Calculated properties

Crystal	Case	Functional	Surface formation energy [J/m2]
pyrochlore Pr₂Zr₂O₇	(331) face	DFT-r2SCAN	1.29